Calculated properties

Crystal & Space group & Case & Functional & Electron DP constant [eV] \\
\hline
ordered K0.5Na0.5AlSb4 & Pm & - & strained cells' levels (r2SCAN, without spin-orbit coupling) & 3.8 \\
bismuth indium selenide BiInSe3 & R3m & - & strained cells' levels (r2SCAN, without spin-orbit coupling) & 1.3 \\
Sn2SbTe2 & R3m & temperature: 300, bands: hse06, carriers: electrons, doping: 19 & strained cells' levels (r2SCAN, without spin-orbit coupling) & 2.7 \\
monoclinic ZnAs2 & - & - & strained cells' levels (r2SCAN, without spin-orbit coupling) & 2.9 \\
thallium copper hafnium sulfide TlCuHfS3 & Pnma & - & strained cells' levels (r2SCAN, without spin-orbit coupling) & 1.6 \\
SbAsTe3 & Pnma & - & strained cells' levels (r2SCAN, without spin-orbit coupling) & 3.1 \\
Cd3Te2S & P3m1 & - & strained cells' levels (r2SCAN, without spin-orbit coupling) & 3.3 \\
Cu3TaTe3Se & R3m & temperature: 600, bands: hse06, carriers: electrons, doping: 19 & strained cells' levels (r2SCAN, without spin-orbit coupling) & 0.7 \\